Calculated properties

We ran GGA-PBEsol on Sc₃AlC in No. 65 (remark: doubtful) and found that its λep is 0.220 and its mean free path of electrons at room temperature is 4.502 nm.

We ran r²SCAN on ordered Sn₀.₂₅Si₀.₇₅O₂ in No. 47 and found that its hole eff. mass (directional harmonic avg.) is 1.395 m_0, its GH is 167.8 GPa, its Young's modulus (Voigt–Reuss–Hill average) is 419.1 GPa, its Voigt-Reuss-Hill Poisson ratio ν_VRH is 0.249 and its longitudinal sound speed in the polycrystalline material is 9.880 km s⁻¹.

We ran r²SCAN on NbSi₄C₅ in No. 44 and found that its lowest q = 0 optical phonon frequency ν_opt (minus sign if imaginary) is 140.2 cm^-1.

When Si₄C₃Ge in No. 215 is calculated with HSE, the N(E) within ~0.2 eV of EF is 0.060 states/eV per atom.